Simulation summary

uncovered (0001) face of cobalt, surface Co atom (bonded to 9 Co, and to Al and Cl of the adsorbate; 0.1 Å above the adsorbate-free surface's top heavy atom) beside the adsorbed product of the step AlCl3 → AlCl2* + Cl*, adsorbate coverage of 1.19 per nm²; RPBE ΔSCF on r2SCAN+rVV10 geometries (remark: its lab check passed, but had no case like this; the product may have lower forms; about the mean of a spin-split line); Co 2p3/2 BE shift from the substrate signal: -0.21 eV